crystal, space group, functional, result
BaSrMgNbO6, No. 216, r²SCAN, states at the Fermi level per eV per atom of its element (Ba 5d) 0.028; states at the Fermi level per eV per atom of its element (Sr 4d) 0.042; states at the Fermi level per eV per atom of its element (Nb 4d) 0.013; states at the Fermi level per eV per atom of its element (O 2p) 0.62
Ho5Bi3, Pnma, r2SCAN+rVV10, mean Bader basin volume (Ho) 21.0 Å³; mean Bader basin volume (Bi) 40.3 Å³